Relaxed structures from a DFT study of the reaction BH3* + Cl* → BH2* + HCl* on Rh(211) precovered with 5.6 Cl per nm²

They can include metastable forms and reference structures, such as a clean host or a free molecule. Learned potentials proposed many of the starting structures, and made any amorphous part.

A slab (Cl6Rh72), relaxed in rev-vdW-DF2 with the first 36 atoms held:
78
Lattice="10.4379 0 0 -2.0876 10.227 0 0 0 25" pbc="T T F"
Rh 9.394 0.852 6
Rh 7.307 2.557 6
Rh 5.219 4.261 6
Rh 3.131 5.966 6
Rh 1.044 7.67 6
Rh -1.044 9.375 6
Rh 3.479 0 6.778
Rh 1.392 1.704 6.778
Rh -0.696 3.409 6.778
Rh 7.654 5.114 6.778
Rh 5.567 6.818 6.778
Rh 3.479 8.523 6.778
Rh 5.915 0.852 7.556
Rh 3.827 2.557 7.556
Rh 1.74 4.261 7.556
Rh -0.348 5.966 7.556
Rh 8.002 7.67 7.556
Rh 5.915 9.375 7.556
Rh 0 0 8.334
Rh 8.35 1.704 8.334
Rh 6.263 3.409 8.334
Rh 4.175 5.114 8.334
Rh 2.088 6.818 8.334
Rh 0 8.523 8.334
Rh 2.436 0.852 9.112
Rh 0.348 2.557 9.112
Rh 8.698 4.261 9.112
Rh 6.611 5.966 9.112
Rh 4.523 7.67 9.112
Rh 2.436 9.375 9.112
Rh 6.959 0 9.89
Rh 4.871 1.704 9.89
Rh 2.783 3.409 9.89
Rh 0.696 5.114 9.89
Rh -1.392 6.818 9.89
Rh 6.959 8.523 9.89
Rh 7.296 2.547 10.636
Rh 5.212 4.247 10.642
Rh 3.12 5.957 10.642
Rh 1.036 7.658 10.638
Rh 9.388 0.824 10.659
Rh -1.071 9.364 10.661
Rh 9.727 3.384 11.407
Rh 7.662 5.085 11.425
Rh 5.548 6.796 11.394
Rh 3.449 8.519 11.428
Rh 1.367 10.21 11.402
Rh 1.374 1.69 11.466
Rh 5.909 0.852 12.183
Rh 3.837 2.56 12.203
Rh 1.732 4.278 12.208
Rh -0.33 5.947 12.209
Rh 8.013 7.659 12.187
Rh 5.902 9.382 12.194
Rh 8.339 1.701 12.972
Rh 6.248 3.4 13.01
Rh 4.185 5.123 12.994
Rh 2.089 6.812 13.007
Rh -0.003 8.507 12.973
Rh 0.026 0.03 13.092
Rh 2.443 0.874 13.71
Rh 0.346 2.57 13.731
Rh 8.637 4.241 13.724
Rh 6.598 5.951 13.678
Rh 4.514 7.664 13.688
Rh 2.429 9.311 13.724
Rh 2.864 3.423 14.445
Rh 8.966 6.829 14.435
Rh 6.867 8.399 14.448
Rh 4.905 1.791 14.489
Rh 4.896 10.183 14.455
Rh 0.812 5.26 14.593
Cl 8.14 10.035 15.518
Cl 9.627 3.335 15.701
Cl 1.351 10.205 15.706
Cl 6.543 1.463 16.18
Cl -0.083 6.83 16.249
Cl 2.514 4.705 16.295
